LAK on r2SCAN geometries run on non-crystalline InGaZnO4 formed by cooling at 270 kelvin per picosecond, O atom (bonded to 2 In and 1 Ga; 3.17 Å from the defect) at an O vacancy holding one H (charge +1; as H on metal; the missing O was bonded to 2 In and 1 Ga; nearest metals Ga at 1.9 Å, In at 2.3 Å, In at 2.6 Å, Zn at 2.8 Å and In at 3.1 Å) (remark: such values missed their lab check; a learned potential made the glass) finished: electric quadrupole coupling constant C_Q of the O-17 nucleus = 4.12 MHz